formula & case & method & remark & result \\
\hline
freestanding (110) film of cubic-phase CeO₂ (fluorite, space group Fm-3m) with a thickness of 8 cation layers & 42 Å² surface cell, 6 H₂O added to each of the top and bottom faces & r2SCAN+rVV10 & not checked against measurements & mean bond length of O bound to 3 cations (at the surface) 2.25 Å; mean Bader charge of O bound to 3 cations (at the surface) -1.14 e; mean bond length of OH bound to 1 cation (at the surface) 2.34 Å; mean Bader charge of OH bound to 1 cation (at the surface) -0.66 e; mean bond length of OH bound to 3 cations (at the surface) 2.46 Å; mean Bader charge of OH bound to 3 cations (at the surface) -0.63 e \\
free-standing (1̄11) slab of monoclinic (P21/c) ZrO₂ with 2 cation layers & 44 Å² surface cell, 4 × (one O swapped for 2 F) on each of the top and bottom faces & r2SCAN+rVV10 & not checked against measurements; it may have no barrier to the lower form; only metastable & mean bond length of O bound to 3 cations (at the face with the lower vacuum level) 2.12 Å; mean Bader charge of O bound to 3 cations (at the face with the lower vacuum level) -1.29 e; mean bond length of O bound to 4 cations (at the face with the lower vacuum level) 2.20 Å; mean Bader charge of O bound to 4 cations (at the face with the lower vacuum level) -1.34 e \\
unsupported (101) nanosheet comprising 6 cationic layers of orthorhombic Pca21-HfO₂ & c-axis polarization, 36 Å² cell, 3 H₂O added to each surface, 1 H⁺ relocated from the positively poled to the negatively poled surface & r2SCAN+rVV10 & not checked against measurements & mean bond length of O bound to 3 cations (at the polarization's negative face) 2.12 Å; mean Bader charge of O bound to 3 cations (at the polarization's negative face) -1.31 e; mean bond length of OH bound to 1 cation (at the polarization's negative face) 2.20 Å; mean Bader charge of OH bound to 1 cation (at the polarization's negative face) -0.70 e; mean bond length of OH bound to 2 cations (at the polarization's negative face) 2.19 Å; mean Bader charge of OH bound to 2 cations (at the polarization's negative face) -0.70 e \\
free-standing wurtzite (P6_3mc) ZnO(112̄0) slab with 10 cation layers & 29 Å² surface cell, 3 H₂O added to each of the top and bottom faces & r2SCAN+rVV10 & not checked against measurements & mean bond length of O bound to 3 cations (at the surface) 1.92 Å; mean Bader charge of O bound to 3 cations (at the surface) -1.27 e; mean bond length of OH bound to 1 cation (at the surface) 1.95 Å; mean Bader charge of OH bound to 1 cation (at the surface) -0.66 e; mean bond length of OH bound to 3 cations (at the surface) 2.04 Å; mean Bader charge of OH bound to 3 cations (at the surface) -0.65 e \\